First-principles data

Crystal, Space group, Method, Remark, Energy of mixing from ZrSi and HfSi in the Cmcm structure [meV/atom]
ordered Hf0.625Zr0.375Si, No. 5, PW91, doubtful: it includes the strain energy of another functional's geometry, -0.572